First-principles data

Compound & Symmetry & System & Functional & Remark & Result \\
\hline
Co2AgCu & R3m & - & HSE06 & - & near-Fermi-level density of states (DOS, window half-width ≈ 0.2 eV) 0.283 states/eV per atom; spin polarization near the Fermi level -24.64 %; largest local magnetic moment (spin contribution) 2.170 μ_B \\
MnRh$_{5}$In$_{4}$ & P4/mmm, tetragonal & - & r²SCAN & - & near-Fermi-level density of states (DOS, window half-width ≈ 0.2 eV) 0.315 states/eV per atom; spin polarization near the Fermi level 8.90 %; largest local magnetic moment (spin contribution) 4.117 μ_B \\
Ca$_{5}$Ag$_{4}$Zn & P4/mmm, tetragonal & (1 0 1) slab, film 7.2 angstroms in thickness & PBEsol & - & near-Fermi-level density of states (DOS, window half-width ≈ 0.2 eV) 0.626 states/eV per atom \\
VCl$_{3}$ & P$\bar{3}$1m, trigonal & two-dimensional crystal, 1 layer thick & rVV10 & - & near-Fermi-level density of states (DOS, window half-width ≈ 0.2 eV) 0.991 states/eV per atom; spin polarization near the Fermi level 100 %; largest local magnetic moment (spin contribution) 1.788 μ_B \\
TaW & Fd$\bar{3}$m, cubic & - & v2-sregTM & - & near-Fermi-level density of states (DOS, window half-width ≈ 0.2 eV) 0.735 states/eV per atom; mean Fermi speed 6.580 10⁵ m/s \\
CeRuSn & C2/m & (010) surface, 9.5 Å film & HSE06 & - & near-Fermi-level density of states (DOS, window half-width ≈ 0.2 eV) 0.361 states/eV per atom \\
VRh$_{5}$ & Cmmm, orthorhombic & (0 1 0) slab, film 11.2 angstroms in thickness & r2SCAN+SOC & - & near-Fermi-level density of states (DOS, window half-width ≈ 0.2 eV) 0.944 states/eV per atom \\
Ca$_{2}$PtP & - & slab cut parallel to the (010) plane, roughly 9 angstroms thick, using the ordered phase's crystallographic axes & vdW-DF3-opt1 & - & near-Fermi-level density of states (DOS, window half-width ≈ 0.2 eV) 0.497 states/eV per atom \\
ordered In$_{0.6}$Ga$_{0.4}$Te & I4/mmm, tetragonal & (1 1 0) slab, film 12.1 angstroms in thickness & HSE06 & doubtful: the k-mesh, or the interpolation on it, may be too coarse & near-Fermi-level density of states (DOS, window half-width ≈ 0.2 eV) 0.334 states/eV per atom \\
Cu$_{6}$InSn & P$\bar{6}$m2, hexagonal & (11$\bar{2}$0) slab, film 10.9 angstroms in thickness & HISS & - & near-Fermi-level density of states (DOS, window half-width ≈ 0.2 eV) 0.261 states/eV per atom \\
W$_{2}$CoPt & I4/mmm, tetragonal & (1 0 0) slab, film 7.5 angstroms in thickness & BLYP & - & near-Fermi-level density of states (DOS, window half-width ≈ 0.2 eV) 0.949 states/eV per atom \\
Sc$_{5}$ZrAu$_{4}$ & P4/mmm, tetragonal & - & LDA & - & near-Fermi-level density of states (DOS, window half-width ≈ 0.2 eV) 0.962 states/eV per atom \\